Computed values

β-trisilicon tetranitride, tantalum at the silicon position, N↑ − N↓ equivalent to 1 μB at q = -2 and 0 μB at q = -3; DFT-HSE06; E(2-/3-) - E_VBM: 5.39 eV; E_CBM - E(2-/3-): 0.37 eV
unpassivated a-InGaZnO₄ surface, reaction AlCl3 → AlCl2* + Cl* (dissociative adsorption), 1.16 nm² supercell; r2SCAN+rVV10 (remark: one patch of a glass that a learned potential made); top of the slab's occupied states referenced to vacuum before the step: -7.25 eV; vacuum-referenced LUMO level of the slab prior to the reaction: -5.33 eV; outward dipole moment of the cell at the transition state relative to the unreacted surface: -0.36 e Å
layered hexagonal phase of Ga₀.₇₅Sc₀.₂₅N with an aluminum cation fraction of 16.7%, constrained to stay flat, zero external stress, random alloy modelled by one Ga₂₈Sc₁₂Al₈N₄₈ SQS; r2SCAN+rVV10; effective coordination of Ga atoms: 4.1; average length of bonds to Ga: 1.992 Å; effective coordination of Al atoms: 4.3; average length of bonds to Al: 1.959 Å; effective coordination of Sc atoms: 4.7; average length of bonds to Sc: 2.119 Å
subsurface interstitial Si under the Al-terminated Al3Ta(110) surface, 1.4 Si atoms/nm², most stable site 2.15 to 5 Å deep; r2SCAN+rVV10 on rescaled rev-vdW-DF2 geometries (remark: the same calculation in rev-vdW-DF2 missed its lab check on pure metals; metastable, as a structure with a displaced host atom lies over 1 eV lower; reference state: metastable, as a structure with a displaced host atom lies lower); energy relative to adsorbed Si: 2.67 eV
bare Cu(100), ordered monolayer of the alkyne C10H18 (R-C≡CH → RCC* + ½ H2, R = octyl), 4.51 molecules per nm², 2 per cell; BEEF-vdW on rev-vdW-DF2 geometries (remark: not checked against measurements); energy of reaction per attached molecule starting from the unfunctionalised substrate and the gas (negative if downhill): -0.98 eV; Φ_bare: 4.73 eV
gaseous Ga(NMe3), name: (trimethylamine)gallium; ωB97M-V//ωB97X-D3(BJ); ground-state 2S + 1 value: 2
the gas-phase reaction cyclo[CH(CH3)CH2CH2CH2CH2CH2] → cyclo[CH(CH3)CH2CH2CH2CHCH] + H2; rev-vdW-DF2//PBE0-D3(BJ) (remark: not checked against measurements); reaction enthalpy at 298 K: 110.5 kJ mol⁻¹
silicon–barium neutral-atom pair in isolation, state: lowest found, energy reference: free atoms; scalar-relativistic PBE0 (remark: not checked against measurements); interatomic potential energy U(r) at r = 0.25 Å: 8174.8 eV; interatomic potential energy U(r) at r = 0.3 Å: 5444.1 eV; interatomic potential energy U(r) at r = 0.35 Å: 3714.9 eV; interatomic potential energy U(r) at r = 0.4 Å: 2597.9 eV; interatomic potential energy U(r) at r = 0.45 Å: 1880.9 eV; interatomic potential energy U(r) at r = 0.5 Å: 1407.4 eV